r2SCAN predicts that Cs2 Pd3 S2 Tl1 (P3̄m1) has a calculated bandgap of 0.00 eV.